First-principles data

When tristrontium silicate (101)/Ag2GeS3(100) is calculated with r²SCAN+rVV10, the work of separation is 0.70 J/m², the shortest distance across is 2.16 Å and the interface dipole is -1.04 eV.
We ran r²SCAN+rVV10 on F-43m BP(110) on P63mc MgTe(10-10) and found that its work of separation is 0.59 J/m², its shortest distance across is 2.35 Å and its interface dipole is 0.02 eV.